DFT results

We ran r²SCAN shifted to the HSE06 gap on SrBi3CuS6 (Pmc21) and found that its refractive index at 589 nm (along a) is 3.58, its refractive index at 589 nm (along b) is 3.87 and its refractive index at 589 nm (along c) is 3.42.
We ran r²SCAN+rVV10 shifted to the HSE06 gap on C22H32Na2O16 (P-1, No. 2) and found that its refractive index at 589 nm (at 42° from c) is 1.59, its refractive index at 589 nm (at 49° from c) is 1.71 and its refractive index at 589 nm (at 27° from b) is 1.80.
We ran r²SCAN shifted to the HSE06 gap on Cu2HgSiS4 (I-42m) and found that its refractive index at 589 nm (across c) is 3.07 and its refractive index at 589 nm (along c) is 2.85.
When As4S4 (C2/c, No. 15) is calculated with r²SCAN+rVV10 shifted to the HSE06 gap, the refractive index at 589 nm (at 8° from c) is 2.86, the refractive index at 589 nm (nearly perpendicular to the bc plane) is 2.92 and the refractive index at 589 nm (along b) is 2.93. Experiment gives As4S4 (realgar, P21/c) a refractive index of 2.684 (at 589 nm, biaxial crystal).
We ran r²SCAN shifted to the HSE06 gap on Ir2NaRb3O8 (C2/m, No. 12) and found that its refractive index at 589 nm (at 18° from a) is 1.80, its refractive index at 589 nm (along b) is 2.17 and its refractive index at 589 nm (at 14° from c) is 2.50.
We ran r²SCAN shifted to the HSE06 gap on Ca10As6O27C (P1, No. 1) and found that its refractive index at 589 nm (at 22° from b) is 1.73, its refractive index at 589 nm (at 22° from a) is 1.74 and its refractive index at 589 nm (at 47° from c) is 1.74.
When C10H13Cl2NO4 (P-1, No. 2) is calculated with r²SCAN+rVV10 shifted to the HSE06 gap, the refractive index at 589 nm (at 36° from a) is 1.63, the refractive index at 589 nm (at 18° from c) is 1.83 and the refractive index at 589 nm (at 25° from b) is 2.24.
We ran r²SCAN+rVV10 shifted to the HSE06 gap on LiRbTeI6 (P312, No. 149) and found that its refractive index at 589 nm (across c) is 2.93 and its refractive index at 589 nm (along c) is 2.71.
We ran r²SCAN shifted to the HSE06 gap on PdEuF6 (R-3, No. 148) and found that its refractive index at 589 nm (across c) is 2.77 and its refractive index at 589 nm (along c) is 3.07.
When Mn2Fe3VP6O24 (R3, No. 146) is calculated with r²SCAN+U shifted to the HSE06 gap, the refractive index at 589 nm (across c) is 2.09 and the refractive index at 589 nm (along c) is 2.11.
When C10H17Cl4N3V (P-1, No. 2) is calculated with r²SCAN+rVV10 shifted to the HSE06 gap, the refractive index at 589 nm (at 47° from c) is 1.60, the refractive index at 589 nm (at 38° from a) is 1.76 and the refractive index at 589 nm (at 56° from c) is 1.94.
When Bi2SiO5 (C2/c) is calculated with r²SCAN shifted to the HSE06 gap+SOC, the refractive index at 589 nm (perpendicular to the bc plane) is 2.24, the refractive index at 589 nm (along b) is 2.25 and the refractive index at 589 nm (along c) is 2.29.